First-principles data

Calculations on an O atom (bonded to 3 In at 2.07 to 2.13 Å) in In-Ga-Zn oxide (amorphous, 3:1:1 metal atomic ratio) (defect-free quenched configuration #1) with r2SCAN with semicore states (remark: such values missed their lab check; a learned potential made the glass) yield an oxygen-17 quadrupolar coupling C_Q of -3.63 MHz.

With HSE06 on r2SCAN geometries, we obtain for an O atom (bonded to 1 In, 1 Ga and 1 Zn; 3.67 Å from the defect) at an O vacancy holding one H (charge -1; as H on metal; the missing O was bonded to 1 In, 2 Ga and 1 Zn; nearest metals Zn at 1.8 Å, Ga at 2.2 Å, Ga at 2.4 Å, In at 2.5 Å and Ga at 2.9 Å) in amorphous InGaZnO4 (remark: such values missed their lab check; a learned potential made the glass; it may ionize in a larger cell; metals trap two of the electrons, and in HSE06 such forms are almost never as stable as charge +1; includes a lasting rearrangement of the glass) an oxygen-17 quadrupolar coupling C_Q of 5.92 MHz.